Crystal; System; Functional; Mean outward shift of the defect site's first shell of neighbours [Å]; Largest shift of a host atom [Å]
fluorite-type Al2Cu; Al(Cu)^×, 24-atom cell; r2SCAN meta-GGA; 0.129; 0.129